Simulation summary

formula  symmetry  case  method  remark  result
CuAu-type InGaAs₂  -  Cu-on-Ga substitution, total spin moment of 1 μB in the -1 charge state and 0 μB in the -2 charge state  HISS  from an extrapolated curve; such barriers missed their lab check, and real ones can be far lower  classical hole trapping barrier from configuration-coordinate potential energy curves, defect charge -2 before capture 0.46 eV
diamond cubic elemental silicon  Fd3̄m, #227  Bi–F defect pair (Bi_Si–Fᵢ), total spin moment of 0 μB in the +2 charge state and 1 μB in the +1 charge state  hybrid DFT (HSE06)  one charge is never the lowest (negative U); the pair isn't bound at some charges; such barriers missed their lab check, and real ones can be far lower  classical hole trapping barrier from configuration-coordinate potential energy curves, defect charge +1 before capture 0.25 eV
4H-carborundum  P6₃mc, #186  vacancy–H defect pair (V_C–Hᵢ), k configuration on the C sublattice, M(q = +1) = 0 μ_B, M(q = 0) = 1 μ_B  hybrid DFT (HSE06)  from an extrapolated curve; such barriers missed their lab check, and real ones can be far lower  classical electron capture barrier at charge +1 from the configuration coordinate diagram 0.40 eV
baddeleyite-type hafnium dioxide  -  Sn–Li defect pair (Sn_Hf–Liᵢ), total spin moment of 0 μB in the +1 charge state and 1 μB in the 0 charge state  HISS  one charge is never the lowest (negative U); from an extrapolated curve; such barriers missed their lab check, and real ones can be far lower  classical electron capture barrier at charge +1 from the configuration coordinate diagram 0.01 eV; nonradiative electron capture barrier in the Marcus approximation, charge state +1 before capture 0.01 eV
cubic gallium(III) arsenide  -  Ga–vacancy defect pair (Ga_As–V_As), spin state with total moment 1 μB for defect charge -2 and 0 μB for defect charge -3, metastable form of the defect at charge -2  HISS  one charge is never the lowest (negative U); the same atoms are lower as another defect; such barriers missed their lab check, and real ones can be far lower  classical electron capture barrier at charge -2 from the configuration coordinate diagram 0.08 eV; nonradiative electron capture barrier in the Marcus approximation, charge state -2 before capture 0.13 eV; Marcus barrier for hole capture in charge state -3 0.74 eV
β-gallia  C2/m, #12  S-on-O substitution, 3-coordinate O site, mean O–Ga bond length 1.91 Å, spin-only moments 1 μB (charge +3) and 0 μB (charge +2)  hybrid DFT (HSE06)  one charge is never the lowest (negative U); such barriers missed their lab check, and real ones can be far lower  classical electron capture barrier at charge +3 from the configuration coordinate diagram 1.20 eV; nonradiative electron capture barrier in the Marcus approximation, charge state +3 before capture 1.41 eV
wurtzite aluminium nitride  P6₃mc, #186  Sr-on-Al substitution, total spin moment of 2 μB in the +1 charge state and 1 μB in the 0 charge state  HISS  from an extrapolated curve; such barriers missed their lab check, and real ones can be far lower  classical hole trapping barrier from configuration-coordinate potential energy curves, defect charge 0 before capture 0.02 eV
alpha-aluminium oxide  -  vanadium-on-Al substitution, total spin moment of 1 μB in the +1 charge state and 2 μB in the 0 charge state  DD-r2SCAN  from an extrapolated curve; such barriers missed their lab check, and real ones can be far lower  classical hole trapping barrier from configuration-coordinate potential energy curves, defect charge 0 before capture 0.83 eV
wurtzite zinc(II) oxide  -  Re-on-Zn substitution, total spin moment of 1 μB in the +4 charge state and 2 μB in the +3 charge state  HISS  an unsure charge correction; from an extrapolated curve; such barriers missed their lab check, and real ones can be far lower  classical electron capture barrier at charge +4 from the configuration coordinate diagram 0.91 eV
diamond-cubic germanium  -  Bi–P defect pair (Bi_Ge–P_Ge), total spin moment of 0 μB in the +2 charge state and 1 μB in the +1 charge state  DD-r2SCAN  one charge is never the lowest (negative U); the pair isn't bound at some charges; from an extrapolated curve; such barriers missed their lab check, and real ones can be far lower  classical electron capture barrier at charge +2 from the configuration coordinate diagram 0.23 eV; nonradiative electron capture barrier in the Marcus approximation, charge state +2 before capture 0.12 eV; Marcus barrier for hole capture in charge state +1 0.00 eV
bixbyite In2O3  Ia-3  F on O's site next to a vacancy of In, on the In site with 6 O neighbours at a mean 2.19 Å, net spin 1 μB at charge -1 and 0 μB at charge -2  DD-r2SCAN  one charge is never the lowest (negative U); the host also self-traps holes; from an extrapolated curve; such barriers missed their lab check, and real ones can be far lower  classical hole trapping barrier from configuration-coordinate potential energy curves, defect charge -2 before capture 0.35 eV
rhombohedral lanthanum aluminum oxide  R3̄c, #167  Mg-on-Al substitution, total spin moment of 1 μB in the 0 charge state and 0 μB in the -1 charge state  hybrid DFT (HSE06)  such barriers missed their lab check, and real ones can be far lower  classical electron capture barrier at charge 0 from the configuration coordinate diagram 1.72 eV
hafnium zirconate  Pc, #7  Mg–vacancy defect pair (Mg_Hf–V_O), O site, CN = 2 Hf + 1 Zr, ⟨d⟩ = 2.11 Å, M = 1 μB (q = +1) and 0 μB (q = 0)  DFT (r2SCAN)  one charge is never the lowest (negative U); such barriers missed their lab check, and real ones can be far lower  classical electron capture barrier at charge +1 from the configuration coordinate diagram 2.05 eV
rutile (titania)  -  Cu-on-Ti substitution, total spin moment of 2 μB in the -1 charge state and 1 μB in the -2 charge state  hybrid DFT (HSE06)  depends on the cell's size; from an extrapolated curve; such barriers missed their lab check, and real ones can be far lower  classical electron capture barrier at charge -1 from the configuration coordinate diagram 1.34 eV
β-Si3N4  P63/m  interstitial O next to interstitial O, net spin 0 μB at charge 0 and 1 μB at charge -1, in a metastable form at charge 0  HISS  from an extrapolated curve; such barriers missed their lab check, and real ones can be far lower  classical hole trapping barrier from configuration-coordinate potential energy curves, defect charge -1 before capture 0.11 eV
indium gallium zinc oxide  P2/m, #10  Zn–vacancy defect pair (Zn_Ga–V_Ga), ordered cation arrangement, net magnetization 2 μB (q = 0), 1 μB (q = -1)  DFT (r2SCAN)  the carrier changes its orbital on the way; from an extrapolated curve; such barriers missed their lab check, and real ones can be far lower  classical electron capture barrier at charge 0 from the configuration coordinate diagram 0.01 eV
α-quartz germanium oxide  -  S-on-O substitution, spin state with total moment 0 μB for defect charge +2 and 1 μB for defect charge +1, metastable form of the defect at charge +1  DD-r2SCAN  it has rearranged away from the named sites; the same atoms are lower as another defect; from an extrapolated curve; such barriers missed their lab check, and real ones can be far lower  classical electron capture barrier at charge +2 from the configuration coordinate diagram 0.78 eV
carbon  Fd3̄m, #227  Ge–Mg defect pair (Ge_C–Mg_C), total spin moment of 1 μB in the +1 charge state and 0 μB in the 0 charge state  DD-r2SCAN  it has rearranged away from the named sites; from an extrapolated curve; such barriers missed their lab check, and real ones can be far lower  classical hole trapping barrier from configuration-coordinate potential energy curves, defect charge 0 before capture 0.83 eV
low quartz (silicon dioxide)  -  P–H defect pair (P_Si–Hᵢ), spin state with total moment 1 μB for defect charge -1 and 0 μB for defect charge -2, metastable form of the defect at charge -2  hybrid DFT (HSE06)  one charge is never the lowest (negative U); a lower electronic state was found; the pair isn't bound at some charges; one vibration describes it poorly; such barriers missed their lab check, and real ones can be far lower  classical electron capture barrier at charge -1 from the configuration coordinate diagram 0.53 eV; nonradiative electron capture barrier in the Marcus approximation, charge state -1 before capture 0.40 eV
wurtzite gallium(III) nitride  P6₃mc, #186  Li–Zn defect pair (Li_Ga–Zn_Ga), total spin moment of 2 μB in the -1 charge state and 1 μB in the -2 charge state  HISS  the pair isn't bound at some charges; from an extrapolated curve; such barriers missed their lab check, and real ones can be far lower  classical electron capture barrier at charge -1 from the configuration coordinate diagram 0.81 eV; classical hole trapping barrier from configuration-coordinate potential energy curves, defect charge -2 before capture 0.18 eV
CaF2  Fm-3m  Na on Ca's site, net spin 1 μB at charge 0 and 0 μB at charge -1  DD-r2SCAN  the carrier changes its orbital on the way; such barriers missed their lab check, and real ones can be far lower  classical electron capture barrier at charge 0 from the configuration coordinate diagram 2.10 eV; Marcus barrier for hole capture in charge state -1 0.00 eV
zinc-blende InP  F-43m  In on P's site, net spin 2 μB at charge 0 and 1 μB at charge -1  HISS  from an extrapolated curve; such barriers missed their lab check, and real ones can be far lower  classical electron capture barrier at charge 0 from the configuration coordinate diagram 0.06 eV; classical hole trapping barrier from configuration-coordinate potential energy curves, defect charge -1 before capture 0.90 eV
tetragonal strontium titanium oxide  -  Ag-on-Ti substitution, total spin moment of 1 μB in the -2 charge state and 0 μB in the -3 charge state  HISS  depends on the cell's size; may include a distortion of the host itself; from an extrapolated curve; such barriers missed their lab check, and real ones can be far lower  classical hole trapping barrier from configuration-coordinate potential energy curves, defect charge -3 before capture 0.55 eV
boron nitride  F4̄3m, #216  B-on-N antisite defect, total spin moment of 1 μB in the +1 charge state and 2 μB in the 0 charge state  DFT (r2SCAN)  the spin is unsure; from an extrapolated curve; such barriers missed their lab check, and real ones can be far lower  classical electron capture barrier at charge +1 from the configuration coordinate diagram 2.00 eV; classical hole trapping barrier from configuration-coordinate potential energy curves, defect charge 0 before capture 0.02 eV
A-lanthanum(III) oxide  -  Ti-on-La substitution, total spin moment of 0 μB in the -1 charge state and 1 μB in the -2 charge state  DD-r2SCAN  the spin is unsure; a lower electronic state was found; such barriers missed their lab check, and real ones can be far lower  classical electron capture barrier at charge -1 from the configuration coordinate diagram 0.02 eV; nonradiative electron capture barrier in the Marcus approximation, charge state -1 before capture 0.02 eV
wurtzite beryllia  -  H interstitial defect, spin state with total moment 0 μB for defect charge +1 and 1 μB for defect charge 0, metastable form of the defect at charge 0  hybrid DFT (HSE06)  one charge is never the lowest (negative U); such barriers missed their lab check, and real ones can be far lower  classical hole trapping barrier from configuration-coordinate potential energy curves, defect charge 0 before capture 1.44 eV
disilicon dinitride oxide  Cmc2₁, #36  Ge-on-Si substitution, total spin moment of 1 μB in the -1 charge state and 0 μB in the -2 charge state  hybrid DFT (HSE06)  one charge is never the lowest (negative U); it has rearranged away from the named sites; the same atoms are lower as another defect; one vibration describes it poorly; such barriers missed their lab check, and real ones can be far lower  classical electron capture barrier at charge -1 from the configuration coordinate diagram 0.12 eV; nonradiative electron capture barrier in the Marcus approximation, charge state -1 before capture 0.03 eV; Marcus barrier for hole capture in charge state -2 0.94 eV
ZrSiO4  I41/amd  P on Si's site, net spin 0 μB at charge +1 and 1 μB at charge 0  hybrid DFT (HSE06)  one charge is never the lowest (negative U); from an extrapolated curve; such barriers missed their lab check, and real ones can be far lower  classical electron capture barrier at charge +1 from the configuration coordinate diagram 0.02 eV; nonradiative electron capture barrier in the Marcus approximation, charge state +1 before capture 0.03 eV